Calculated properties

Compound & Space group & Case & Functional & Remark & Result \\
\hline
Pca2_1 HfO$_{2}$ (001) slab in vacuum (6 cation layers) & - & polar axis c, with 1 NH3 taken up on each face per 26 Å² cell, faces named by its polarization as cut & r²SCAN on r²SCAN+rVV10 geometries & not checked against measurements & bulk energy difference ΔE, parent phase minus monoclinic (P21/c) phase 61.7 meV per cation \\
a-InGaZnO$_{4}$ obtained at a quenching rate of 3 K ps⁻¹ & - & Zn atom (bonded to 4 O at 1.93 to 2.13 Å) (the higher in coupling of 2 such), defect-free, quenched sample 2 & DFT (r2SCAN) & such values missed their lab check; a learned potential made the glass & ⁶⁷Zn quadrupole coupling C_Q (eQV_zz/h) 24.1 MHz; quadrupolar asymmetry parameter η$_{Q}$ 0.69 \\
the aqueous equilibrium [Hf(HPO4)(OH)2(H2O)3] + H3PO4 ⇌ [Hf(HPO4)(H2PO4)(OH)(H2O)3] + H2O & - & ligand, in any protonation state: phosphate & r²SCAN-D4/SMD//B3LYP-D4 with no outer waters & not checked against measurements, and ωB97M-V/SMD's mean absolute error on binding constants is 8.1 log units & log K at 25 °C 9.8 \\
amorphous SiO2 with 4.1 OH per nm² & - & (cyclopentadienyl)tris(dimethylamido)hafnium adsorbed on a full inhibitor layer of benzotriazole (bound by benzotriazole + OH* → C6H4N3* + H2O; 2.1 per nm²), 1.45 nm² cell & ωB97M-V//r²SCAN+rVV10 & not checked against measurements; one patch of a glass that a learned potential made; the slab has a lower form & molecular ΔE$_{ads}$ (negative for binding) -1.13 eV \\
Si(001)-(2×1):H at an in-plane strain of −1.5% & - & reaction H* + H* → H2(g) (recombinative desorption; both atoms leave one Si atom) with both atoms from the first of two neighbouring top atoms that aren't dimerised (SiH-H and SiH-H), 2.29 nm² cell & rev-vdW-DF2//r²SCAN+rVV10 & not checked against measurements & reaction energy to the separated products 1.46 eV; reaction energy ΔE before by-product desorption, products adsorbed 1.41 eV; ΔE$_{des}$ of the gaseous product 0.05 eV \\
gaseous Mo(EtCp)⁻ & - & septet, anion of: (ethylcyclopentadienyl)molybdenum & PBE0-D3(BJ)//ωB97X-D3(BJ) & the singlet is spin-contaminated, so the true gap may differ much & electronic energy of the singlet relative to the septet 0.72 eV \\
orthorhombic Hf$_{0.5}$Zr$_{0.5}$O$_{2}$(100)/amorphous SiO$_{2}$ stack & - & O atom (bonded to 2 Hf at 2.05 to 2.13 Å and 1 Zr at 2.13 Å; 2.7 Å from the defect's centre; 5.6 Å into the orthorhombic Hf0.5Zr0.5O2 from the interface) at an O vacancy (charge 0; 3.0 Å into the orthorhombic Hf0.5Zr0.5O2 from the interface) in a stack & PBEsol ΔSCF on HSE06 geometries & atoms' shifts narrowly missed their lab check; one small model of the interface; the alloy is an ordered stand-in & ΔBE (O 1s, same atom, with defect minus without) 0.04 eV; initial-state O 1s binding energy shift relative to the same atom in the defect-free structure 0.19 eV; final-state term of ΔE$_{B}$(O 1s) relative to the same atom in the defect-free model -0.15 eV \\
hydroxylated α-Al$_{2}$O$_{3}$(0001) with a bridging OH density of 15.3 nm⁻² & - & band of the rock of CH3 bonded to N (mixed with the antisymmetric deformation of CH3 bonded to N; the highest in wavenumber of 3 such; one mode per cell) at the reacting site after the step O-H* + SiMe2(NMe2)2 → O-SiMe2(NMe2)* + HNMe2, 1.4 nm² cell & DFT-PBEsol & such values missed their lab check in r2SCAN+rVV10; the product may have lower forms & harmonic frequency 1242 cm-1 \\
pristine molybdenum (110) substrate & - & surface Mo atom (bonded to H and 10 Mo; level with the adsorbate-free surface's top heavy atom; one of 4 alike) beside the adsorbed product of the step H2 → H* + H* (H2 dissociates at a bond to H), coverage 0.89 per nm² & r²SCAN+rVV10 & the product may have lower forms & d_Mo-H 2.03 Å; smallest bond length d(Mo–Mo) 2.67 Å; largest bond length d(Mo–Mo) 3.14 Å \\
3C-SiC & - & vanadium dopant on a silicon site, charge +1, no free-carrier scattering, 1e20 defects/cm³ & PBEsol (partly with r²SCAN force constants) + T-matrix and Boltzmann transport & the same calculation in r2SCAN missed its lab check on dopants that give free carriers; the defect's scattering is probably a little low; may not be converged in the phonon mesh; from a small supercell, whose images affect the defect strongly & phonon thermal conductivity at 300 K with mean free paths limited to 20 nm by boundary scattering 30.2 W/mK; phonon thermal conductivity at 300 K with mean free paths limited to 100 nm by boundary scattering 68.7 W/mK; phonon thermal conductivity at 300 K with mean free paths limited to 1000 nm by boundary scattering 133 W/mK \\
LiRh3 & Imm2 & r2SCAN structure, axes a < c < b & DFT-PBEsol & - & Fermi velocity averaged over the Fermi surface 5.32 ×10⁵ m/s \\
Ni_2 on TiN(111) whose next N layer is fully replaced by O & - & lowest form found, unreacted with the surface & r²SCAN+rVV10 & this method missed its lab check; rests on an intact structure that is metastable against reacting with the surface; an idealized termination & cluster binding energy per atom vs. separated adatoms on the surface (positive = bound) -0.02 eV; ΔE for detaching one adatom to infinite separation on the surface -0.04 eV; formation energy per atom relative to the bulk metal 2.35 eV; E$_{bind}$ per atom, free-atom reference (positive = stable) 2.50 eV \\